First-principles data

SrPtGe3 (Fmm2)
functional: r²SCAN
cell volume per atom: 20.6 Å³ per atom